DFT results

At the TASK level, near-interfacial V_O defect with one S atom added, a-HfO2 on a-InGaZnO4 (d_int = 5.7 Å (in a-HfO2, from interface #1)) (remark: one site in one model; one charge is only metastable; the passivant doesn't stay bonded at the defect; includes a wider rearrangement of the stack; its depth differs with its charge; the same calculation in HSE06 missed its lab check) shows a Fermi level above the amorphous InGaZnO4 VBM at which charge states +4 and +3 have equal formation energy of 3.36 eV.
According to r2SCAN meta-GGA, silicon substituting for gallium near the interface of amorphous Al2O3 on amorphous InGaZnO4 (0.3 Å deep in the a-InGaZnO4 layer measured from interface 2, bonded to 5 O) (remark: one site in one model; the glass itself may hold the carrier; involves a charge at which the stack's own anions bond to each other; not converged with the cell's size; an unsure charge correction; the same calculation in HSE06 missed its lab check) has a Fermi level above the amorphous InGaZnO4 VBM at which charge states +3 and +1 have equal formation energy of 0.19 eV.
At the HISS level, near-interface N_O plus H in an a-SiO2/a-InGaZnO4 stack (d_int = 6.3 Å (in a-InGaZnO4, from interface #2)) (remark: one site in one model; a metastable level in HSE06; the glass itself may hold the carrier; the passivant doesn't stay bonded at the defect; includes a wider rearrangement of the stack; an unsure charge correction; the same calculation in HSE06 missed its lab check) shows a Fermi level above the amorphous InGaZnO4 VBM at which charge states +5 and +4 have equal formation energy of 2.57 eV.